Simulation summary

Zr2Cu4TeS5 (space group Cm) by PBEsol => theoretical E_gap 0.00 eV
2H-niobium disulphide, substitutional strontium impurity at the niobium site, 1 out of 8 by MACE-MPA-0 (machine-learned potential) (remark: doubtful: it includes the strain energy of another functional's geometry) => substitution energy E_sub 2.31 eV
Ni4Pt3Ge4 (space group P3m1), neutral platinum vacancy (14-fold site), 33-atom cell, μ_i = μ_i(pure element) by PBEsol => ΔE_f 0.89 eV
AgCaAsO4 (space group I-4), neutral fluorine interstitial, 28 atoms/cell by HLE17 => cell spin magnetic moment 1 μ_B, largest local magnetic moment (spin contribution) 0.349 μ_B
HgCd7Se7Te (space group Cm), neutral hydrogen interstitial, 32-atom cell, μ_i = μ_i(pure element) by r2SCAN => ΔE_f 1.45 eV
SrCo2PAs (space group I4mm), (100) surface, 5.7 Å film by HSE06 => net magnetic moment μ 0.41 Bohr magnetons per atom
VPbAsO6 (space group P312), (11-20) slab, thickness t = 7.5 Å by LDA => E_vac − E_VBM 7.11 eV
RuBi2CaO6 (space group R3) by r2SCAN (remark: doubtful: the cell's symmetry or starting geometry may have kept it from a lower structure) => cell parameter a 5.784 Å, c-axis lattice parameter 14.52 Å
oP10-iron tetraboride by PBEsol => electronic DOS in a window of about ±0.4 eV centered on the Fermi energy 0.348 states/eV per atom
Ga6NiCa (space group P4/mmm), substitutional aluminum impurity at the gallium site (9-fold site), 1 out of 24 by BEEF-vdW => electronic DOS in a window of about ±0.4 eV centered on the Fermi energy 0.279 states/eV per atom
cherepanovite (rhodium monoarsenide), (100) slab, thickness t = 8.4 Å by r2SCAN => mean nearest-neighbour distance 2.418 Å, slab thickness between the outermost nuclei 7.799 Å, minimum nearest-neighbour distance 2.381 Å
ZrTaCo3Ni (space group R3m) by BEEF-vdW => mean atomic volume 13.4 Å^3/atom
SnBeSb2 (space group I-42d) by HSE06 => theoretical E_gap 0.59 eV
Ge2HfTiO6 (space group R3m) by HISS => theoretical smallest direct gap 4.232 eV
NiMgP (space group P4/nmm), (100) slab, thickness t = 11.3 Å by SCAN+rVV10 => electronic DOS in a window of about ±0.2 eV centered on the Fermi energy 0.568 states/eV per atom
AlGaBN3 (space group Cmc2_1), neutral aluminum antisite on the gallium site, 24 atoms/cell by M06 => theoretical widest DOS gap near the Fermi level E_F 6.165 eV, theoretical energy gap between occupied and unoccupied states 6.165 eV
TaMoS3Se (space group P3m1), neutral Se-on-S antisite (site 4 of 6), 36-atom cell by rVV10 => electronic DOS in a window of about ±0.4 eV centered on the Fermi energy 0.383 states/eV per atom
SnCaTeO6 (space group P312) by r2SCAN+D3(BJ)-ATM => conduction-band effective mass 0.42 m_e
Ga2Ru2LaB (space group P4/mmm), neutral gallium antisite on the boron site, 24 atoms/cell by HSE06 => electronic DOS in a window of about ±0.4 eV centered on the Fermi energy 0.228 states/eV per atom
BiSnIn (space group F-43m) by PET-OMat-S (machine-learned potential) => enthalpy of formation 0.09 eV atom⁻¹
Y2AsSb (space group P6_3/mmc), (11-20) slab, thickness t = 4.2 Å by HSE06 => E_vac − E_VBM 5.36 eV
Ga2Ru3La5 (space group I2_13), substitutional indium impurity at the gallium site, 1 out of 8 by r2SCAN => theoretical energy gap between occupied and unoccupied states 0.000 eV
AlIn3As2Sb2 (space group P3m1), (11-20) slab, thickness t = 10.9 Å by PBEsol => γ_surf 0.34 J m-2
Zn5CdO6 (space group Cm), substitutional nitrogen impurity at the oxygen site (site 5 of 6), dopant: N, 8.33% by PBEsol => cell spin magnetic moment 0.928 μ_B, largest local magnetic moment (spin contribution) 0.335 μ_B
Ge3C, (11-20) film, about 7 Å thick ({110} on the underlying cubic axes), with Sn for the outermost Ge by r2SCAN => E_vac − E_F 4.35 eV
Nb7Mn6 (space group R-3m), (10-11) surface, 8.4 Å film by PBEsol => γ_surf 3.00 J m-2
SnIrSe4 (space group C2/m) by LDA => theoretical E_gap 0.00 eV
mercury(II) tellurite (HgTeO3) (space group P-1), substitutional gallium impurity at the mercury site (5-fold site), 1 out of 8 by r2SCAN+D3(BJ) => cell spin magnetic moment 1 μ_B, largest local magnetic moment (spin contribution) 0.159 μ_B
Te4O9 (space group R-3), Pd substituting for Te (6-fold site), 1 in 8 by LDA (remark: doubtful: the moment doesn't fit the electron count, so bands are partly filled on this k-mesh) => cell spin magnetic moment 0.531 μ_B, largest local magnetic moment (spin contribution) 0.088 μ_B
Sr2BaO3 (space group Immm), substitutional calcium impurity at the barium site, dopant: Ca, 11.1% by HSE06 => cell parameter a 3.709 Å, unit-cell parameter b 5.264 Å, c-axis lattice parameter 11.18 Å, average nearest-neighbor distance at the 6-coordinate dopant site 2.535 Å, lattice volume change on a per-atom basis -1.444 %
VNi5 (space group C2/m), (110) surface, 12.5 Å film by SevenNet-l3i5 (machine-learned potential) => γ_surf 2.41 J m-2
NiAs-type SnIr by r2SCAN => cell parameter a 3.988 Å, c-axis lattice parameter 5.635 Å; vs experiment: a = 3.99, c = 5.57 Å (NiAs type (B8))